Calculated properties

Li2ZnSi (P63/mmc, #194) | r2SCAN | bulk elastic modulus: 49 GPa
HfCoGa (P-62m, #189) | r2SCAN | bulk elastic modulus: 156 GPa
Fe3CoGa (R-3m, #166) | r2SCAN | bulk elastic modulus: 168 GPa
ordered AlSb0.125As0.875 (F-43m, #216) | r2SCAN+rVV10 | bulk elastic modulus: 74 GPa
Ho2Te3 (Fddd) | r2SCAN | bulk elastic modulus: 35 GPa
Sr4ZrN4 (P-1, #2) | r2SCAN+rVV10 | bulk elastic modulus: 76 GPa
V3Re (Fm-3m) | r2SCAN | bulk elastic modulus: 248 GPa
Cu4AuAl (C2/m, #12) | r2SCAN | bulk elastic modulus: 155 GPa
RhTh3Te2 (C2/m, #12) | r2SCAN+rVV10 | bulk elastic modulus: 72 GPa
CaPt2Au4 (I4/mmm, #139) | r2SCAN | bulk elastic modulus: 145 GPa
Zr3NiC (Cmcm) | r2SCAN | bulk elastic modulus: 149 GPa
spinel MgSc2Se4 (Fd-3m, #227) | r2SCAN | bulk elastic modulus: 63 GPa
BaZnS2 (Pnma) | r2SCAN+rVV10 | bulk elastic modulus: 56 GPa
CrNbO5 (P4/n, #85) | r2SCAN+U+rVV10 | bulk elastic modulus: 49 GPa
ordered Mg0.75Hg0.25S (P-43m, #215) | r2SCAN+rVV10 | bulk elastic modulus: 61 GPa
MnFe6Ga6 (Immm) | PBEsol | bulk elastic modulus: 147 GPa